Computed values

We ran MACE-MPA-0 (machine-learned potential) on a neutral O vacancy (site 5 of 5) in In2GeSiO7 (Cm) (33-atom cell, from the pure elements) and found that its energy of formation is 3.72 eV. When a sheet of CdI2-type FeBr2 (P-3m1) (4 layers) is calculated with DFT (LDA), the E$_{vac}$ − E$_{F}$ is 5.56 eV.